DFT results

With PET-OMAD-S (machine-learned potential), we obtain for a neutral tin-on-germanium antisite (next to 2 Ge, 1 Si and 1 Sn) in triclinic ordered Sn0.3Ge0.4Si0.3 (space group P1, triclinic) (30-atom cell, from the pure elements) a formation energy of 0.12 eV.

With PET-OMAD-S (machine-learned potential), we obtain for a neutral gold monovacancy (next to 3 Ag, 6 Au and 2 In) in trigonal intermetallic Au3AgIn (space group P3m1, trigonal) (30-atom cell, from the pure elements) a formation energy of 0.40 eV.

Calculations on a neutral niobium monovacancy (next to 6 Se) in hexagonal NbSSe (space group P-6m2, hexagonal) (24-atom cell, from the pure elements) with MACE-MPA-0 (machine-learned potential) (remark: doubtful: it includes the strain energy of another functional's geometry) yield a formation energy of 4.38 eV.

Calculations on neutral oxygen at an interstitial site in hexagonal hafnium tungsten nitride HfWN2 (space group P-6m2, hexagonal) (36-atom cell, from the pure elements) with PBE yield a formation energy of 2.28 eV.

Calculations on a neutral aluminum-on-indium antisite (site 1 of 3) in monoclinic ordered In0.5Al0.5Se (space group Cm, monoclinic) (36-atom cell, from the pure elements) with optB88-vdW (remark: doubtful: it includes the strain energy of another functional's geometry) yield a formation energy of -0.78 eV.

With MACE-MPA-0 (machine-learned potential), we obtain for a neutral O interstitial in hexagonal Na3Sb (space group P63/mmc) (24-atom cell, Na-rich) a formation energy of -2.65 eV.

Calculations on a neutral oxygen monovacancy in rutile GeO2 (48-atom cell, Ge-rich) with r²SCAN yield a formation energy of 2.34 eV.

Calculations on a neutral antimony-on-bismuth antisite (site 1 of 3) in a sheet of Bi3SbTe6 (20-atom cell, from the pure elements) with r²SCAN (remark: doubtful: it includes the strain energy of another functional's geometry) yield a formation energy of 0.39 eV.

With PBE, we obtain for a neutral indium interstitial in trigonal ordered InP0.5As0.5 (space group P3m1, trigonal) (32-atom cell, from the pure elements) (remark: doubtful) a formation energy of 2.06 eV.

Calculations on a neutral lithium interstitial in β-Li3AsO4 (32-atom cell, from the pure elements) with MACE-MPA-0+D3(BJ) (machine-learned potential) yield a formation energy of -1.04 eV.

Calculations on a neutral Mo vacancy in MoSi3C4 (space group P3m1) (32-atom cell, from the pure elements) with LAK (remark: doubtful: it includes the strain energy of another functional's geometry) yield a formation energy of 1.84 eV.

With SevenNet-l3i5 (machine-learned potential), we obtain for a neutral oxygen monovacancy (3-fold site) in hexagonal strontium beryllium oxide SrBe3O4 (space group P-62c, hexagonal) (48-atom cell, from the pure elements) a formation energy of 6.71 eV.

With RPBE, we obtain for a neutral arsenic interstitial in zinc-blende GaAs (space group F-43m, cubic) (32-atom cell, As-rich) (remark: doubtful: it includes the strain energy of another functional's geometry) a formation energy of 4.36 eV.

With PBE, we obtain for a neutral silver monovacancy (next to 8 Ag and 4 In) in tetragonal intermetallic Ag6InSn (space group P4/mmm, tetragonal) (32-atom cell, from the pure elements) (remark: doubtful) a formation energy of 0.64 eV.

With PBE+D3(BJ), we obtain for a neutral Se-on-Bi antisite (site 6 of 6) in Bi3Te2Se (space group P3m1) (36-atom cell, from the pure elements) (remark: doubtful) a formation energy of -0.05 eV.

With PET-OMat-S+D3(BJ) (machine-learned potential), we obtain for a neutral tin monovacancy (site 2 of 2) in orthorhombic Sn4Ge2HfSiO16 (space group Fmmm, orthorhombic) (24-atom cell, from the pure elements) a formation energy of 11.55 eV.

With LDA, we obtain for a neutral molybdenum-on-aluminum antisite (next to 10 Al and 2 Mo) in rhombohedral intermetallic MoAl5 (space group R-3c, rhombohedral) (48-atom cell, Al-rich) (remark: doubtful: it includes the strain energy of another functional's geometry) a formation energy of 2.23 eV.

Calculations on a neutral copper-on-selenium antisite (site 1 of 3) in hexagonal La3CuGeSe7 (space group P6_3, hexagonal) (24-atom cell, from the pure elements) with MACE-MPA-0 (machine-learned potential) yield a formation energy of 2.62 eV.

With MACE-MPA-0 (machine-learned potential), we obtain for a neutral oxygen monovacancy (next to 2 Hf and 1 Zr) in monoclinic ordered Hf0.5Zr0.25Ti0.25O2 (space group Pm, monoclinic) (24-atom cell, from the pure elements) a formation energy of 5.13 eV.

With PBE, we obtain for a neutral Te-on-S antisite in Ge2STe (space group Cm) (36-atom cell, from the pure elements) a formation energy of 0.40 eV.

Calculations on a neutral indium interstitial in rhombohedral ordered In0.5Ga0.5AlSe3 (space group R3, rhombohedral) (30-atom cell, from the pure elements) with LDA (remark: doubtful) yield a formation energy of 1.34 eV.

Calculations on a neutral silicon-on-nitrogen antisite (site 4 of 4) in α-Si3N4 (28-atom cell, Si-rich) with PBEsol yield a formation energy of 4.71 eV.

Calculations on a neutral sulfur-on-tellurium antisite (site 4 of 5) in triclinic ordered Sb2S0.5Te2.5 (space group P1, triclinic) (30-atom cell, from the pure elements) with PET-MAD-S 1.6+D3(BJ) (machine-learned potential) yield a formation energy of -0.11 eV.

Calculations on a neutral nitrogen monovacancy (site 1 of 3) in rhombohedral Zr6CN3 (space group R3, rhombohedral) (30-atom cell, from the pure elements) with PET-OMat-S (machine-learned potential) yield a formation energy of 3.61 eV.